{"formula": "MgFe₂O₄", "sg": "Imma", "xc": "r²SCAN", "remark": "the highest of several in any direction; with HSE06's ε∞", "wavenumber of the LO mode at the zone centre [cm⁻¹]": 744}
{"formula": "orthorhombic NdGaO₃", "xc": "RPBE", "remark": "the highest of several in any direction", "wavenumber of the LO mode at the zone centre [cm⁻¹]": 579}
{"formula": "cubic KTaO₃", "xc": "revPBE", "remark": "the highest of several", "wavenumber of the LO mode at the zone centre [cm⁻¹]": 739}
{"formula": "scheelite-type BaWO₄", "xc": "GGA-PBEsol", "remark": "the highest of several in any direction", "wavenumber of the LO mode at the zone centre [cm⁻¹]": 886}
{"formula": "Cs₂AgBiBr₆", "sg": "Fm3̄m", "xc": "PBE+D3", "remark": "the highest of several", "wavenumber of the LO mode at the zone centre [cm⁻¹]": 175}
{"formula": "rock-salt EuS", "lab value": "zone-centre LO phonon = 266.5 cm⁻¹ (cubic, IR measurement)", "xc": "BEEF-vdW", "remark": "the same as its TO mode, since it is a metal in this method", "wavenumber of the LO mode at the zone centre [cm⁻¹]": 177}
{"formula": "wulfenite (PbMoO4)", "sg": "I41/a", "xc": "LDA", "remark": "the highest of several in any direction", "wavenumber of the LO mode at the zone centre [cm⁻¹]": 888}
{"formula": "orthorhombic K₃SbS₄", "xc": "r2SCANh", "remark": "the highest of several in any direction", "wavenumber of the LO mode at the zone centre [cm⁻¹]": 397}
{"formula": "La₂Hf₂O₇ pyrochlore", "xc": "HSE06+D3", "remark": "the highest of several", "wavenumber of the LO mode at the zone centre [cm⁻¹]": 672}
{"formula": "monoclinic K₃YF₆", "xc": "HSE06+D3", "remark": "the highest of several in any direction", "wavenumber of the LO mode at the zone centre [cm⁻¹]": 477}
{"formula": "CrBr3", "sg": "R-3", "xc": "r2SCAN+D3", "remark": "D3 may have made this false; the highest of several in any direction; with HSE06's ε∞", "wavenumber of the LO mode at the zone centre [cm⁻¹]": 314}
{"formula": "monoclinic GaTe", "sg": "C2/m", "xc": "revPBE", "remark": "it relaxed far from the starting structure; the highest of several in any direction", "wavenumber of the LO mode at the zone centre [cm⁻¹]": 256}
{"formula": "K₄Nb₆O₁₇", "sg": "Pna2₁", "xc": "revPBE", "remark": "the highest of several in any direction", "wavenumber of the LO mode at the zone centre [cm⁻¹]": 886}
{"formula": "scheelite SrWO₄", "sg": "I4₁/a", "xc": "revPBE+D3", "remark": "the highest of several in any direction", "wavenumber of the LO mode at the zone centre [cm⁻¹]": 878}
{"formula": "monoclinic LaVO₄", "xc": "r2SCANh", "remark": "the highest of several in any direction", "wavenumber of the LO mode at the zone centre [cm⁻¹]": 963}
{"formula": "delafossite CuGaO2", "sg": "R-3m", "xc": "RPBE", "remark": "the highest of several in any direction", "wavenumber of the LO mode at the zone centre [cm⁻¹]": 683}
{"formula": "TiN", "xc": "MS2", "remark": "the same as its TO mode, since it is a metal in this method", "wavenumber of the LO mode at the zone centre [cm⁻¹]": 546}
{"formula": "chalcostibite CuSbS₂", "xc": "r2SCANh", "remark": "the highest of several in any direction", "wavenumber of the LO mode at the zone centre [cm⁻¹]": 360}
{"formula": "K₃GdF₆", "sg": "P2₁/c", "xc": "revPBE", "remark": "the highest of several in any direction", "wavenumber of the LO mode at the zone centre [cm⁻¹]": 395}
{"formula": "scheelite-type CaMoO4", "sg": "I41/a", "xc": "B3LYP", "remark": "the highest of several in any direction", "wavenumber of the LO mode at the zone centre [cm⁻¹]": 922}
{"formula": "zircon-type ScPO4", "sg": "I41/amd", "xc": "BLYP", "remark": "the highest of several in any direction", "wavenumber of the LO mode at the zone centre [cm⁻¹]": 1128}
{"formula": "schafarzikite (FeSb₂O₄)", "xc": "r2SCAN+U", "remark": "the highest of several in any direction; with HSE06's ε∞", "wavenumber of the LO mode at the zone centre [cm⁻¹]": 713}
{"formula": "chalcopyrite-type ZnSnP₂", "xc": "r2SCAN0", "remark": "the highest of several in any direction", "wavenumber of the LO mode at the zone centre [cm⁻¹]": 379}
{"formula": "greenockite (CdS)", "lab value": "zone-centre LO phonon = 300 cm⁻¹ (wurtzite, A1)", "xc": "r2SCAN+rVV10", "remark": "the highest of several in any direction", "wavenumber of the LO mode at the zone centre [cm⁻¹]": 298}
{"formula": "roquesite (CuInS₂)", "xc": "r2SCAN0", "remark": "the highest of several in any direction", "wavenumber of the LO mode at the zone centre [cm⁻¹]": 362}
{"formula": "2H-WSe₂", "xc": "RPBE", "remark": "it relaxed far from the starting structure; the highest of several in any direction", "wavenumber of the LO mode at the zone centre [cm⁻¹]": 294}
{"formula": "rock-salt YbS", "sg": "Fm3̄m", "lab value": "zone-centre LO phonon = 272 cm⁻¹ (300 K)", "xc": "LDA", "remark": "the same as its TO mode, since it is a metal in this method", "wavenumber of the LO mode at the zone centre [cm⁻¹]": 254}
{"formula": "MgAl₂O₄ spinel", "sg": "Fd3̄m", "xc": "r2SCAN+rVV10", "remark": "the highest of several", "wavenumber of the LO mode at the zone centre [cm⁻¹]": 860}
{"formula": "zircon-type TbPO₄", "xc": "revPBE", "remark": "the highest of several in any direction", "wavenumber of the LO mode at the zone centre [cm⁻¹]": 1118}
{"formula": "scheelite-type BaMoO4", "sg": "I41/a", "xc": "B3LYP", "remark": "the highest of several in any direction", "wavenumber of the LO mode at the zone centre [cm⁻¹]": 913}
{"formula": "rutile ZnF₂", "sg": "P4₂/mnm", "xc": "r2SCAN+D3", "remark": "the highest of several in any direction", "wavenumber of the LO mode at the zone centre [cm⁻¹]": 513}
{"formula": "GaN", "lab value": "zone-centre LO phonon = 746 cm⁻¹ (wurtzite, single crystal, E1)", "xc": "RPBE", "remark": "the highest of several in any direction", "wavenumber of the LO mode at the zone centre [cm⁻¹]": 682}